Calculated properties

## C2Hf4N3Zr (space group I4mm), V_{Zr}^0, 50-atom supercell
r²SCAN results
mean outward NN displacement Δr around the defect: 0.070 Å
maximum host-atom displacement Δr_max: 0.122 Å

## Cd5HgS3Se3 (space group P3m1), V_{Se}^0 (next to 3 Cd and 1 Hg), 48-atom supercell
HSE06 results
mean outward NN displacement Δr around the defect: -0.251 Å
maximum host-atom displacement Δr_max: 1.675 Å

## PtPdNi3 (space group C2/m), neutral Ni vacancy (next to 7 Ni, 2 Pd and 3 Pt), 30-atom cell
r²SCAN results
mean outward NN displacement Δr around the defect: -0.020 Å
maximum host-atom displacement Δr_max: 0.061 Å

## AlGa5InSb7 (space group Cm), V_{Ga}^0 (site 5 of 5), 28-atom supercell
r²SCAN results
mean outward NN displacement Δr around the defect: -0.253 Å
maximum host-atom displacement Δr_max: 0.397 Å

## Ag3Ba3Mg (space group P-1), V_{Ba}^0 (7-fold site), 28-atom supercell
r²SCAN results
mean outward NN displacement Δr around the defect: 0.098 Å
maximum host-atom displacement Δr_max: 0.417 Å

## Al3GaInN5 (space group Cm), V_{Al}^0 (site 2 of 3), 30-atom supercell
r²SCAN results
mean outward NN displacement Δr around the defect: 0.257 Å
maximum host-atom displacement Δr_max: 0.304 Å

## Al7As5Sb2 (space group R3m), V_{Al}^0 (site 6 of 7), 42-atom supercell
r²SCAN results
mean outward NN displacement Δr around the defect: -0.348 Å
maximum host-atom displacement Δr_max: 0.363 Å

## LaSiZn3 (space group I4mm), La_{Zn}^0 (4-fold site), 25-atom supercell
r²SCAN results
mean outward NN displacement Δr around the defect: 0.239 Å
maximum host-atom displacement Δr_max: 0.501 Å